Computed values

Compound & Space group & System & Theory & Surface V_O formation energy [eV] \\
\hline
trigonal PbV2O7 & P-31c & element: O & r2SCAN & 0.84 \\
copper(II) molybdate-III & - & element: O & r²SCAN+U & 2.77 \\
rhombohedral La2MgNiO6 & R-3 & element: O & r2SCAN & 1.11 \\
cubic PaVSiO7 & P2_13 & element: O & r2SCAN & 3.33 \\
NaMgScMoO6 & C2 & element: O & r2SCAN & 4.20 \\
monoclinic NiVO4 & C2/c & element: O & r²SCAN+U & -0.47 \\
tetragonal Ca7CuW8O32 & P-4 & element: O & r²SCAN+U+rVV10 & 4.06 \\
triclinic Na13Nb4O17 & P-1 & element: O & r2SCAN & 3.64 \\